| compound | space group | case | theory | remark | result |
|---|---|---|---|---|---|
| additional O atom in a-Ti₄₂Si₈N₅₀ | - | mean over cells, most stable site half filled in equilibrium with ideal triplet O2 gas | RPBE on rescaled r²SCAN geometries | not checked against measurements; the glass itself settled at a site, which makes this unsure; a most stable site has a host atom moved to another place, and a lower one may have been missed; a learned potential made the glass | gas pressure at 25 °C as log₁₀(p/bar) -136.7; gas pressure at 100 °C as log₁₀(p/bar) -107.3; gas pressure at 400 °C as log₁₀(p/bar) -55.3 |
| interstitial C near the interface between nitrided SiO₂ and the polar faces of 4H-SiC | - | 0.6 Å into the amorphous SiO2 from interface 2, the C face, (000-1), of 4H-SiC against nitrided SiO2, bonded to 1 C + 1 O at charge +2, bonded to 1 C + 1 O + 1 Si at charge -2 | HISS | one site in one model; includes a wider rearrangement of the stack; the same calculation in HSE06 missed its lab check | effective correlation energy U_eff at charge state +1 -0.91 eV |
| single chlorine adatom supported on monolayer SnS₂ in the 1T phase | - | - | HSE06+D3(BJ)//r²SCAN+rVV10 | not checked against measurements | adsorption energy relative to the free atom (negative = bound) -0.702 eV |
| CH₂CHCH_ad on the IrAl(110) facet terminated by both Al and Ir and already bearing AlCl at a surface density of 5.9 nm⁻² | - | 1.02 nm² cell | RPBE//rev-vdW-DF2 | the same calculation in rev-vdW-DF2 missed its lab check on clean surfaces; the layer rearranges into a higher form than its reference, and a lower one may exist | formation energy referenced to gas-phase CH₄ and H₂ 4.95 eV; adsorption energy relative to that on the clean surface (positive = destabilized) 1.14 eV |
| ferroelectric orthorhombic hafnium oxide | - | tantalum-yttrium pair (Ta(Hf)–Y(Hf)), charge -1, spin 1/2, about C1 symmetry, nucleus: O with 1 Ta at 2.05 Å and 2 Hf at 2.12 to 2.15 Å, 2.05 Å from the atom with the most spin | r²SCAN on HSE06 geometries | the electron may be partly the host's own | electric quadrupole interaction constant eQV_zz/h of O-17 2.51 MHz; integrated spin magnetization in the atom's Voronoi volume 0.043 electrons |
| amorphous Ga2O3 | - | reaction Ga-O + H2 → Ga-H + H-O of one molecule with one Ga-O bond, mean over 3 typical bonds | PBE0-D3(BJ) on r²SCAN+rVV10 geometries | the same calculation in r2SCAN+rVV10 missed its lab check on reaction energies; a learned potential made the glass; the search is unsure in glasses with a metal; reducing the cations instead may be far more favourable; at some sites the attacked bond doesn't fully break | overall reaction energy from the free gas molecule and guest-free glass to the product (negative if downhill) 1.01 eV |
| initial complex formed between Pt(CH₃)₂(CO) and CH₃CH₂I in the gas phase before the oxidative-addition step that yields Pt(C₂H₅)(CH₃)₂I(CO) | - | singlet | r²SCAN-D4//ωB97X-D3(BJ) | not checked against measurements | ΔH_298 with respect to the isolated reactants -74.8 kJ/mol |
| N diffusion along the Σ7 (21-30)[0001] symmetric tilt grain boundary in hcp Ru | - | - | r²SCAN | this method missed its lab check | energy of the segregated solute minus that at its most stable site in bulk Ru -1.74 eV |
| corundum (alumina) | - | indium incorporated on the aluminum sublattice (In(Al)), net spin 0 μB at charge 0 and 1 μB at charge -1 | DD-r²SCAN | one charge is never the lowest (negative U); from an extrapolated curve; such barriers missed their lab check, and real ones can be far lower | height of the crossing point above the initial-state minimum in the configuration coordinate diagram, electron capture at q = 0 0.01 eV; Marcus electron-capture barrier, q = 0 0.01 eV |
| surface reaction CH₃CNHCH_ads → CH₃CNCH_ads + H_ads on CoSi₂(110), Co/Si termination | - | - | rev-vdW-DF2 | not checked against measurements | reaction energy for separately adsorbed reactants and products 0.09 eV |
| Si–N bond cleavage by aqueous HF₂⁻ in the silicon nitride cluster model Si(NH₂)₃-NH₂ | - | 2 further explicit waters, etchant at 1 mol/L, an alternative to the lowest path found, associative path | r²SCAN-D4/SMD//B3LYP-D4 | this method missed its lab check; ωB97M-V's Si-N barriers are far below those from measured etch rates | activation free energy at 25 °C (largest rise from the reactants or any earlier minimum) 40.6 kJ/mol |
| Ir(111), with a quarter layer of O in fcc hollows (2×2) | - | surface Ir atom (bonded to O and 9 Ir, and to Sn of the adsorbate; 1.1 Å below the adsorbate-free surface's top heavy atom) beside intact adsorbed SnCl4, coverage 0.98 per nm² | PBEsol ΔSCF on r²SCAN+rVV10 geometries | its lab check passed, but had no case like this; at best metastable, as a reacted form is lower | EB(Ir 4f7/2) (EF = 0, calibrated to one experimental line) 60.80 eV; Ir 4f7/2 BE shift from the substrate signal -0.01 eV |
| oxygen diffusion along the CSL heterointerface of W(110) and N-terminated TiN(111) | - | matched at 14:13 surface cells, rotated by 0.8°, TiN strained by 0.8% and -2.2% | r²SCAN | this method missed its lab check; an idealized interface | ΔE_sub of O relative to the most stable O state there 0.00 eV; excess energy of O on an interstitial site over the most favorable O configuration there 0.12 eV |
| amorphous In-Ga-Zn oxide (In:Ga:Zn = 2:1:3) | - | O atom (bonded to 2 In and 2 Zn; to 1 In and 2 Zn without the defect; 2.99 Å from the defect) at an O vacancy (charge 0; the missing O was bonded to 1 In and 3 Zn; nearest metals In at 1.4 Å, Zn at 1.9 Å, Zn at 2.0 Å, Zn at 2.2 Å and Zn at 3.2 Å) | r²SCAN | such values missed their lab check; a learned potential made the glass | ¹⁷O quadrupolar coupling constant C_Q 4.44 MHz; electric field gradient asymmetry parameter 0.64 |
| IGZO | P2/m | zinc-vacancy pair (Zn(Ga)–V(Ga)), with its cations ordered, net spin 3 μB at charge +1 and 2 μB at charge 0, in a metastable form at charge +1 | DD-r²SCAN | the same atoms are lower as another defect; from an extrapolated curve; such values missed their lab check | ΔE_rel at q = +1, initial geometry q = 0 0.93 eV; HR factor, q = +1, starting at the q = 0 geometry 36 |
| gaseous CoCp(CO)(NH3) | - | name: ammine(carbonyl)(cyclopentadienyl)cobalt | G0W0@ωB97X-D3(BJ)//ωB97X-D3(BJ) | not checked against measurements; a ground state's spin is unsure | binding energy of occupied level 7 counted down from the HOMO, degenerate levels counted once 8.2 eV; binding energy of occupied level 8 counted down from the HOMO, degenerate levels counted once 8.2 eV; binding energy of occupied level 9 counted down from the HOMO, degenerate levels counted once 8.6 eV; binding energy of occupied level 10 counted down from the HOMO, degenerate levels counted once 9.6 eV; binding energy of occupied level 11 counted down from the HOMO, degenerate levels counted once 9.8 eV; binding energy of occupied level 12 counted down from the HOMO, degenerate levels counted once 12.4 eV |